First-principles data

| compound | case | theory | remark | kinetic energy of the atoms that stay (at the run's end, after 552 fs) [eV] | gain in potential energy (at the run's end, after 552 fs) [eV] | energy carried off by the damping that stands for the surrounding solid (at the run's end, after 552 fs) [eV] |
|---|---|---|---|---|---|---|
| hydrogen-terminated silicon (100) in the 2×1 reconstruction (one H at each end of every dimer) | one impact of a neutral 25 eV Ar atom, incident along the normal, on a line that passes 1.92 Å from Si 1.2 Å below the top and 0.14 Å from Si 2.5 Å below the top, slab at 0 K | r2SCAN molecular dynamics | the slab is thin for this impact; one trajectory, not a mean | 2.88 | 10.51 | 11.35 |